Formula & Functional & Valence offset (film less substrate) [eV] & Conduction offset (film less substrate) [eV] \\
\hline
cubic GaN(110)/SrMg2As2(0001) junction, lattice match 2 & r2SCAN+rVV10 with HSE06 band edges & -0.800 & 0.346 \\
ZnSe(110)/InP(110) junction & r2SCAN+rVV10 with HSE06 band edges & -0.440 & 0.519 \\